Simulation summary

compound & case & method & remark & electronic part (gas phase) of the Gibbs activation barrier at 25 °C [kJ mol⁻¹] & continuum solvation component of the Gibbs free energy barrier at 25 °C [kJ mol⁻¹] & ZPE contribution to ΔG‡ at 25 °C [kJ mol⁻¹] & thermal enthalpy contribution to the Gibbs free energy of activation at 25 °C [kJ mol⁻¹] & entropic contribution (−TΔS‡) to the Gibbs free energy of activation at 25 °C [kJ mol⁻¹] \\
\hline
aqueous Si-N bond scission in Si(NH2)(OH)2-NH2 (a cluster representing silicon nitride) by HF in the presence of H3O⁺ & 3 further explicit waters, etchant at 1 mol/L, its parts already together, associative path & ωB97M-V/SMD//B3LYP-D4 & this method missed its lab check; ωB97M-V's Si-N barriers are far below those from measured etch rates & 106.2 & -39.7 & -15.2 & 2.5 & -5.5 \\